Computed values

Compound, Space group, Case, Functional, Remark, Result
Pd/1H-MoS2 free-standing monolayer with two adjacent top-face S monovacancies (one Pd atom), -, -, RPBE on r2SCAN+rVV10 geometries, the same calculation in r2SCAN+rVV10 missed its lab check, "E_bind at the most favourable binding site, free-atom reference, positive when bound 3.20 eV; energy at the top of the pass-through barrier, relative to the atom far from the sheet 1.65 eV; energy relative to an adatom on the pristine sheet at its deepest site -1.67 eV; energy relative to an adatom on the pristine sheet at the transition state for passing through 3.18 eV"
one Ir atom on free-standing monolayer graphene with a single C vacancy at 6% biaxial stretching, -, -, rev-vdW-DF2 on r2SCAN+rVV10 geometries, the same calculation in r2SCAN+rVV10 missed its lab check, "E_bind at the most favourable binding site, free-atom reference, positive when bound 10.90 eV; energy at the top of the pass-through barrier, relative to the atom far from the sheet -9.85 eV; energy relative to an adatom on the pristine sheet at its deepest site -8.87 eV; energy relative to an adatom on the pristine sheet at the transition state for passing through -7.82 eV"
one Cr atom on free-standing pristine monolayer h-BN, -, -, HSE06+rVV10 on r2SCAN+rVV10 geometries, the same calculation in r2SCAN+rVV10 missed its lab check, "E_bind at the most favourable binding site, free-atom reference, positive when bound 0.19 eV; energy at the top of the pass-through barrier, relative to the atom far from the sheet 6.37 eV"
Co adatom on free-standing O-doped 1H-MoTe2 monolayer (one upper-face Te replaced by O), -, -, HSE06+rVV10 on r2SCAN+rVV10 geometries, the same calculation in r2SCAN+rVV10 missed its lab check, "E_bind at the most favourable binding site, free-atom reference, positive when bound 2.00 eV; energy at the top of the pass-through barrier, relative to the atom far from the sheet -0.72 eV; energy relative to an adatom on the pristine sheet at its deepest site -0.76 eV; energy relative to an adatom on the pristine sheet at the transition state for passing through 0.51 eV"
isolated Ni atom on substrate-free 1T-ZrS2 single layer with a cross-layer S vacancy pair on nearest-neighbour top and bottom sites, -, -, HSE06+rVV10 on r2SCAN+rVV10 geometries, the same calculation in r2SCAN+rVV10 missed its lab check; the empty opening is metastable, "E_bind at the most favourable binding site, free-atom reference, positive when bound 4.10 eV; energy at the top of the pass-through barrier, relative to the atom far from the sheet -2.58 eV; energy relative to an adatom on the pristine sheet at its deepest site -0.52 eV; energy relative to an adatom on the pristine sheet at the transition state for passing through 1.00 eV"
one Ta atom on free-standing monolayer h-BN with a six-atom hole (one ring), -, -, r2SCAN+rVV10, this method missed its lab check, "E_bind at the most favourable binding site, free-atom reference, positive when bound 8.17 eV; energy at the most stable site relative to bulk Ta 0.13 eV; energy relative to an adatom on the pristine sheet at its deepest site -7.37 eV"
isolated Ni atom on substrate-free 1T-HfSe2 single layer with a cross-layer Se vacancy pair on nearest-neighbour top and bottom sites, -, -, HSE06+rVV10 on r2SCAN+rVV10 geometries, the same calculation in r2SCAN+rVV10 missed its lab check; the empty opening is metastable, "E_bind at the most favourable binding site, free-atom reference, positive when bound 4.39 eV; energy at the top of the pass-through barrier, relative to the atom far from the sheet -3.19 eV; energy relative to an adatom on the pristine sheet at its deepest site -1.21 eV; energy relative to an adatom on the pristine sheet at the transition state for passing through -0.01 eV"
Ti on free-standing 1L h-BN with a V_B under +4% biaxial strain (tensile), -, -, HSE06+rVV10 on r2SCAN+rVV10 geometries, the same calculation in r2SCAN+rVV10 missed its lab check, "E_bind at the most favourable binding site, free-atom reference, positive when bound 11.92 eV; energy at the top of the pass-through barrier, relative to the atom far from the sheet -11.43 eV; energy relative to an adatom on the pristine sheet at its deepest site -11.02 eV; energy relative to an adatom on the pristine sheet at the transition state for passing through -10.53 eV"
NiAl, Pm-3m, "Ti-Ti pair (Ti on Al's site), CsCl type structure, 108-site supercell, 4.99 Å apart, on lattice sites 4.96 Å apart, sharing 1 host neighbour", PBEsol on rescaled r2SCAN geometries, not checked against measurements, binding energy (positive for attraction) -0.068 eV
Al (aluminium), "Fm-3m, cubic", "pair of substitutional titanium (replacing aluminum) and interstitial oxygen atoms, 108-site supercell, pair separation 2.04 Å, 3 common host neighbors, O coordinated by 3 Al", r2SCAN meta-GGA, "not checked against measurements; the interaction reaches far, so further shells and periodic images may matter", binding energy (positive for attraction) -0.166 eV
one Hf atom on free-standing pristine monolayer 1T-HfS2, -, -, RPBE on r2SCAN+rVV10 geometries, the same calculation in r2SCAN+rVV10 missed its lab check; may not be converged, "E_bind at the most favourable binding site, free-atom reference, positive when bound 4.19 eV; energy at the top of the pass-through barrier, relative to the atom far from the sheet -1.81 eV"
one cesium atom on an unsupported 1H-TaS2 monolayer with a pair of sulfur vacancies stacked directly above one another in the two faces, -, -, RPBE on rev-vdW-DF2 geometries, the same calculation in r2SCAN+rVV10 missed its lab check, "E_bind at the most favourable binding site, free-atom reference, positive when bound 2.96 eV; energy at the top of the pass-through barrier, relative to the atom far from the sheet 2.68 eV; energy relative to an adatom on the pristine sheet at its deepest site 0.17 eV; energy relative to an adatom on the pristine sheet at the transition state for passing through 5.81 eV"
"isolated Co atom on suspended defect-free single-layer h-BN, strained 4% biaxially in tension", -, -, r2SCAN+rVV10, this method missed its lab check, "E_bind at the most favourable binding site, free-atom reference, positive when bound 0.91 eV; energy at the top of the pass-through barrier, relative to the atom far from the sheet 2.91 eV; energy at the most stable site relative to bulk Co 3.98 eV; transition-state energy for passing through the sheet, relative to bulk Co 7.81 eV"
one Ta atom on free-standing monolayer 1H-NbS2 with one S vacancy in the upper face, -, -, rev-vdW-DF2, the same calculation in r2SCAN+rVV10 missed its lab check, "E_bind at the most favourable binding site, free-atom reference, positive when bound 7.43 eV; energy at the top of the pass-through barrier, relative to the atom far from the sheet -5.71 eV; energy at the most stable site relative to bulk Ta 0.83 eV; transition-state energy for passing through the sheet, relative to bulk Ta 2.55 eV; energy relative to an adatom on the pristine sheet at its deepest site 0.49 eV; energy relative to an adatom on the pristine sheet at the transition state for passing through 2.21 eV"
Ag adatom on free-standing graphene with a tetravacancy (one C and its three nearest neighbours removed), -, -, r2SCAN+rVV10, this method missed its lab check, "E_bind at the most favourable binding site, free-atom reference, positive when bound 1.25 eV; energy at the top of the pass-through barrier, relative to the atom far from the sheet -1.17 eV; energy at the most stable site relative to bulk Ag 1.91 eV; transition-state energy for passing through the sheet, relative to bulk Ag 1.99 eV; energy relative to an adatom on the pristine sheet at its deepest site -0.98 eV; energy relative to an adatom on the pristine sheet at the transition state for passing through -0.89 eV"
one Al atom on a free-standing 1H-MoSe2 sheet with an isolated Mo vacancy, -, -, RPBE on r2SCAN+rVV10 geometries, the same calculation in r2SCAN+rVV10 missed its lab check, "E_bind at the most favourable binding site, free-atom reference, positive when bound 6.04 eV; energy relative to an adatom on the pristine sheet at its deepest site -5.26 eV"